Calculated properties

- amorphous SiO2 with 4.1 OH per nm², reaction O-H* + MoF6 → O-MoF5* + HF at a full inhibitor layer of trimethoxy(propyl)silane (bound by Si(nPr)(OMe)3 + H* → SiC5H13O2* + CH4O; 2.8 per nm²), less one molecule per cell,, 1.45 nm² cell, gas at 10 Pa: transition-state theory on optB88-vdW//r2SCAN+rVV10 (remark: not checked against measurements; one patch of a glass that a learned potential made; the slab has a lower form; with estimated vibrations) activation energy of the reaction from the adsorbed state, from the local Arrhenius slope at 400 °C 1.03 eV, log10(k/s⁻¹) from the adsorbed state at 400 °C 3.4, log10 of the reverse rate constant in s⁻¹ at 400 °C 8.0, base-10 logarithm of the reactive sticking coefficient, 400 °C -7.9